{"formula": "Pt2Ti3Si4", "sg": "P3m1", "xc": "PET-OMat-S (machine-learned potential)", "volume [Å³/atom]": 16.7}